Simulation summary

Si3H8* → SiH3SiHSiH3* + H* on NiSi(111) (Ni/Si-terminated) with 1.3 nm⁻² of preadsorbed N,N'-diisopropylacetamidinate (1.54 nm² cell, iPr-amd: N,N'-diisopropylacetamidinate) was studied in harmonic transition-state theory on optB88-vdW//rev-vdW-DF2 (remark: the same calculation in rev-vdW-DF2 missed its lab check on clean surfaces' barriers; an adsorbed state may be short-lived; a lower path, on which other bonds change too, may exist), where its log10 of the backward rate constant in s⁻¹ (300 °C, per site at unit coverages) equals -1.0. the reaction Al(CH3)3* → Al(CH3)2* + CH3* on Al/Ni-terminated NiAl(110) precovered with 2.4 acac per nm² (1.64 nm² cell, acac: acetylacetonate) was studied in harmonic transition-state theory on rev-vdW-DF2 (remark: this method missed its lab check on clean surfaces' barriers), where its log10 of the backward rate constant in s⁻¹ (300 °C, per site at unit coverages) equals 4.7. CH3OH* → CH3O* + H* on Ru(10-15) with 2.4 nm⁻² of preadsorbed N,N'-dimethylacetamidinate (1.69 nm² cell, Me-amd: N,N'-dimethylacetamidinate) was studied in harmonic transition-state theory on RPBE//rev-vdW-DF2, where its log10 of the backward rate constant in s⁻¹ (300 °C, per site at unit coverages) equals 8.8. the dissociation of adsorbed CH3CH2OH into adsorbed CH3CHOH and H on O-precovered Mo(110) (10.7 O atoms per nm²) (surface cell area 1.12 nm²) was studied in harmonic transition-state theory on r2SCAN+rVV10//rev-vdW-DF2 (remark: the same calculation in rev-vdW-DF2 missed its lab check on clean surfaces' barriers; the layer rearranges into a lower form than its reference; the layer has a lower arrangement that the search missed), where its log10 of the backward rate constant in s⁻¹ (300 °C, per site at unit coverages) equals 2.6. Within harmonic transition-state theory on RPBE//rev-vdW-DF2, the reaction Si3H8* → SiH3SiH2SiH2* + H* on Si-terminated IrSi(011) (axes b < a < c) precovered with 2.5 CH2CHCH2 per nm² (surface cell area 1.57 nm²) (remark: the layer rearranges into a higher form than its reference, and a lower one may exist; an adsorbate has partly split; an adsorbed state may be short-lived; the saddle has no imaginary mode on a rigid slab; the saddle is mainly another motion than the bond's breaking) is found to have a log10 of the backward rate constant in s⁻¹ (300 °C, per site at unit coverages) of 3.9. Within harmonic transition-state theory on optB88-vdW//rev-vdW-DF2, SiH3Cl(ads) → SiH2Cl(ads) + H(ads) on Si-terminated TaSi2(10-12), N(CH3)2-precovered at 3.9 nm⁻² (surface cell area 1.53 nm²) (remark: the same calculation in rev-vdW-DF2 missed its lab check on clean surfaces' barriers; the surface itself rearranges; the layer rearranges into a higher form than its reference, and a lower one may exist; the saddle has no imaginary mode on a rigid slab) is found to have a log10 of the backward rate constant in s⁻¹ (300 °C, per site at unit coverages) of 7.1. Within harmonic transition-state theory on optB88-vdW//rev-vdW-DF2, the reaction SiH3CH3* → SiH2CH3* + H* on Si-terminated C54-TiSi2(111) precovered with 1.7 C6H6 per nm² (1.82 nm² cell) (remark: the same calculation in rev-vdW-DF2 missed its lab check on clean surfaces' barriers) is found to have a log10 of the backward rate constant in s⁻¹ (300 °C, per site at unit coverages) of 9.3. the reaction Rh(EtCp)(cod)* + O* → Rh(cyclo[C(CHCH3)CHCHCHCH])(cod)* + OH* on Rh(211) (cod: 1,5-cyclooctadiene) was studied in harmonic transition-state theory on rev-vdW-DF2 (remark: this method missed its lab check on barriers; a bond is so stretched that an adsorbate may be little more than its pieces; an adsorbate's ring lies on the surface, and has nearly left its metal; the barrier may be far too high, as the path may not begin at the reactant's lowest pose), where its log10 of the backward rate constant in s⁻¹ (300 °C, per site at unit coverages) equals -10.0.